DFT results

Formula	Space group	Theory	Vibrational free energy F_vib at T = 50 K [meV/atom]	Vibrational free energy F_vib at T = 100 K [meV/atom]	Vibrational free energy F_vib at T = 200 K [meV/atom]	Vibrational free energy F_vib at T = 298 K [meV/atom]	Vibrational free energy F_vib at T = 600 K [meV/atom]	Vibrational free energy F_vib at T = 1000 K [meV/atom]
AgGaSnS4	I-4	r²SCAN+rVV10	36	32	12	-18	-150	-384
Heusler Co2TiGe	-	DFT (r2SCAN)	39	38	25	2	-110	-317
tin tantalum sulfide SnTa3S6	P63/mcm, #193	DFT (r2SCAN)	43	40	25	1	-114	-324
cobalt vanadium oxide CoV3O8	P1, #1	r²SCAN+U	73	72	65	51	-28	-187
cobalt tantalum fluoride CoTa2F12	P-1, #2	r²SCAN+U+rVV10	55	52	38	16	-91	-289
cesium thorium fluoride Cs2ThF6	Immm, #71	DFT (r2SCAN)	34	29	8	-23	-160	-400
Na2PtTeO6	P-31c, #163	DFT (r2SCAN)	68	67	58	43	-41	-207
TeSe	P1, #1	r²SCAN+rVV10	18	11	-19	-61	-233	-520
Nb4GaC3	P63/mmc	DFT (r2SCAN)	64	63	53	36	-53	-227
Gd2WO6	P2/c	DFT (r2SCAN)	65	63	53	35	-56	-231
SrCu2GeS4	P3221, #154	DFT (r2SCAN)	35	32	13	-15	-145	-375
Ba2GeSe4	Ama2, #40	r²SCAN+rVV10	22	15	-13	-52	-216	-493